Computed values

Within r2SCAN+rVV10, the reaction BuSH → SBu* + H* (by S-H scission, with the H going to the surface's N; BuSH = butanethiol) on TiN(100) (clean surface) (1.16 nm² supercell) is found to have a Bader charge of the reacting Ti atom at the transition state of 1.86 e, a Bader charge of the reacting N atom at the transition state of -1.75 e, a Bader charge of the reacting S atom at the transition state of -0.42 e and a Bader charge of the reacting H atom at the transition state of 0.28 e.